Computed values

MgCdVO4 [Cm] was studied in PET-OMat-S (machine-learned potential), where its lowest optical-branch frequency at the BZ center (negative for an imaginary mode) equals 88.78 cm⁻¹.

Within DFT-PBEsol, ordered AlP0.5As0.375Sb0.125 [P3m1] (remark: doubtful: the gap is so narrow that the bands may be inverted) is found to have an electron band mass of 0.38 mₑ.